First-principles data

1. Hf5Te [C2/m], (101) surface: r²SCAN surface energy 1.4 J/m^2